First-principles data

Calculations on In5Sn6 in C2/m with r2SCAN yield a states at Fermi level with spin-orbit coupling of 0.43 per eV per atom. With r2SCAN, we obtain for Sc2TiPtN in P4/mmm, no. 123 a states at Fermi level with spin-orbit coupling of 0.60 per eV per atom and a cohesive energy with spin-orbit coupling of 5.88 eV/atom.